With MS0, we obtain for a neutral O vacancy defect (site 2 of 2) in rhombohedral Ba$_2$RuAlO$_6$ (R$\bar{3}$m) (supercell of 40 atoms) (remark: not the ground state) a net spin magnetic moment per cell of 10 Bohr magnetons and a maximum site-projected spin moment of 1.870 Bohr magnetons.